Calculated properties

When LiLaO2 in R-3m is calculated with hybrid DFT (HSE06), the electron effective mass is 1.17 m_e.

We ran hybrid DFT (HSE06) on K5PdAgO2 in P4/mmm (+1% uniaxial strain along [001]) and found that its mean transverse strain is -0.172 %.